Calculated properties

LaCoBN in P4/nmm, tetragonal, (100) surface, 5.5 Å thick film by PBEsol+DMFT -> computed band gap 0.00 eV
VPd₇ in I4/mmm, tetragonal, (100) surface, 7.7 Å thick film by DFT (r2SCAN) -> surface energy σ 1.80 J m-2
In₃P₂As in Pmn2₁, orthorhombic, (100) surface, 6.3 Å thick film by r2SCAN+D4+SOC -> E_vac − E_CBM 4.46 eV
ScGa2Al3N6 in P3m1, neutral N vacancy (site 2 of 6), 36-atom cell by TPSS -> total spin moment per cell 1 μB, highest spin magnetic moment among all atomic sites 0.160 μB
Nb₃Se₂ in I4/mmm, tetragonal, nanosheet, 3-layer-thick film by DFT (r2SCAN) -> work function φ 4.00 eV
Zr2MnIr2CuAl2 in P-4m2 by vdW-DF-cx -> N(E) within ~0.4 eV of EF 0.508 states/eV per atom
Sr₅In₃ in Fmmm, orthorhombic, substitutional Cd on the In site (site 1 of 3), 1 out of 12 by DFT (r2SCAN) -> a-axis lattice constant 12.46 Å, lattice parameter b 12.47 Å, cell length c 16.40 Å, doped-site bond distance d_avg, averaged over the 10 nearest neighbours 3.805 Å, change in cell volume per atom 0.129 %
GeBiSbTe₄ in C2/m, monoclinic, nanosheet, 1 layer thick by r2SCAN+rVV10 -> E_vac − E_CBM 4.18 eV